With DFT-PBEsol, we obtain for the (110) surface of TaMo (P4mm) (4.5 Å film) a surface energy γ of 3.0 J/m2.
Calculations on the tetragonal Ba$_{2}$CaReO$_{6}$ (100) surface (t$_{film}$ = 8.8 Å) with DFT-r2SCAN yield a surface energy γ of 1.1 J/m2.
With r²SCAN+SOC, we obtain for the As2 Ca1 Cu2 (100) surface (P4/nmm) (t$_{film}$ = 8.2 Å) (remark: doubtful: it includes the strain energy of another functional's geometry) a surface energy γ of 0.8 J/m2.
Calculations on the (001) surface of La4RhIn (C2/c) (11.2 Å film) with r²SCAN+SOC (remark: doubtful: it includes the strain energy of another functional's geometry) yield a surface energy γ of 0.8 J/m2.
Calculations on the U2 W1 (100) surface (I4/mmm) (t$_{film}$ = 5.1 Å) with DFT-r2SCAN yield a surface energy γ of 2.4 J/m2.
Calculations on the (11-20) surface of YGaGe (P3m1) (10.3 Å film) with DFT-PBEsol (remark: doubtful: the cells may differ in a second way, such as a distortion that only some of them made, so their differences needn't come from the stated change) yield a surface energy γ of 1.0 J/m2.
With N12, we obtain for the Al1 Cu3 Ni4 (100) surface (I4/mmm) (t$_{film}$ = 3.6 Å) (remark: doubtful: it includes the strain energy of another functional's geometry) a surface energy γ of 2.0 J/m2.
Calculations on the Ir2 Rh1 (001) surface (I4/mmm) (t$_{film}$ = 11.4 Å) with SevenNet-0 (machine-learned potential) yield a surface energy γ of 2.2 J/m2.
Calculations on the Ga4 La1 Sc2 (010) surface (Immm) (t$_{film}$ = 8.3 Å) with r²SCAN+SOC (remark: doubtful: it includes the strain energy of another functional's geometry) yield a surface energy γ of 1.4 J/m2.
With SevenNet-l3i5 (machine-learned potential), we obtain for the Cu3 Zr1 (0001) surface (P6$_{3}$/mmc) (t$_{film}$ = 8.4 Å) a surface energy γ of 1.4 J/m2.
Calculations on the Pb3 Se1 Sn2 Te4 (110) surface (I4/mmm) (t$_{film}$ = 9.5 Å) with r²SCAN+rVV10 (remark: doubtful: it includes the strain energy of another functional's geometry) yield a surface energy γ of 0.4 J/m2.
With HISS+SOC, we obtain for the (001) surface of Sn3AsTe2 (C2/m) (13.1 Å film) (remark: doubtful: it includes the strain energy of another functional's geometry) a surface energy γ of 0.2 J/m2.
Calculations on the Ag4 Pd5 Zn1 (110) surface (P4/mmm) (t$_{film}$ = 8.0 Å) with HSE12 (remark: doubtful: it includes the strain energy of another functional's geometry) yield a surface energy γ of 1.1 J/m2.
With EAM (force field), we obtain for the D019 Ti$_{3}$Al (10-11) surface (t$_{film}$ = 6.7 Å) a surface energy γ of 1.5 J/m2.
With DFT-r2SCAN, we obtain for the Co1 Mo1 Ni2 Si5 (100) surface (Imm2) (t$_{film}$ = 3.8 Å) a surface energy γ of 1.8 J/m2.
Calculations on the (010) surface of Hg2ZnS3 (Cmc21) (7.0 Å film) with r²SCAN+D3(BJ)+SOC (remark: doubtful: it includes the strain energy of another functional's geometry) yield a surface energy γ of 0.4 J/m2.
Calculations on the monoclinic FeAsO$_{4}$ (001) surface (P2$_{1}$/c) (t$_{film}$ = 11.0 Å) with SevenNet-l3i5 (machine-learned potential) (remark: not the ground state) yield a surface energy γ of 1.4 J/m2.
Calculations on the Ge1 Hf1 Pt1 (001) surface (Pnma) (t$_{film}$ = 15.3 Å) with DFT-HSE06 (remark: doubtful: it includes the strain energy of another functional's geometry) yield a surface energy γ of 2.3 J/m2.
Calculations on the Ag1 Au2 Ga2 Sc1 (11-20) surface (P-3m1) (t$_{film}$ = 4.4 Å) with DFT-PBEsol yield a surface energy γ of 1.1 J/m2.
With SevenNet-l3i5 (machine-learned potential), we obtain for the Cu1 Ge1 P1 S1 (11-20) surface (R3m) (t$_{film}$ = 5.6 Å) a surface energy γ of 0.5 J/m2.
Calculations on the Cu1 Sn2 (111) surface (Fm-3m) (t$_{film}$ = 14.8 Å) with PET-OMat-S (machine-learned potential) yield a surface energy γ of 0.5 J/m2.
Calculations on the (100) surface of Sr2BeP2 (Cmc21) (3.9 Å film) with HSEsol+SOC (remark: doubtful: it includes the strain energy of another functional's geometry) yield a surface energy γ of 0.7 J/m2.
With DFT-HSE06, we obtain for the (001) surface of IrPTe (Pbca) (12.2 Å film) a surface energy γ of 0.8 J/m2.
Calculations on the Li2 Ni1 O3 (010) surface (C2/m) (t$_{film}$ = 12.6 Å) with DFT-r2SCAN (remark: doubtful: it includes the strain energy of another functional's geometry) yield a surface energy γ of 2.5 J/m2.
Calculations on the Pd2 Rh1 Sn3 Y3 (10-10) surface (P-62m) (t$_{film}$ = 13.0 Å) with DFT-PBEsol yield a surface energy γ of 1.5 J/m2.
Calculations on the (001) surface of Rh2Ni3 (Immm) (6.4 Å film) with r²SCAN+rVV10 yield a surface energy γ of 2.6 J/m2.
With DFT-r2SCAN, we obtain for the (010) surface of Pd3Au4Cu (C2/m) (10.0 Å film) a surface energy γ of 1.4 J/m2.
With PET-OMAD-S (machine-learned potential), we obtain for the (100) surface of Au2CuSn3 (C2/m) (13.0 Å film) a surface energy γ of 0.9 J/m2.
Calculations on the Ba3 Ca1 Mg1 (010) surface (Cmcm) (t$_{film}$ = 12.1 Å) with HISS (remark: doubtful: it includes the strain energy of another functional's geometry) yield a surface energy γ of 0.3 J/m2.
Calculations on the Ca2 Ir1 Mg3 (10-10) surface (P6$_{3}$/mmc) (t$_{film}$ = 5.1 Å) with DFT-HSE06 (remark: doubtful: it includes the strain energy of another functional's geometry) yield a surface energy γ of 0.7 J/m2.
Calculations on the (100) surface of Ni3Si (I4/mmm) (7.0 Å film) with HSE03 (remark: doubtful: it includes the strain energy of another functional's geometry) yield a surface energy γ of 2.1 J/m2.
With DFT-PBEsol, we obtain for the Mo1 Si1 Zr1 (001) surface (Pnma) (t$_{film}$ = 16.3 Å) a surface energy γ of 2.6 J/m2.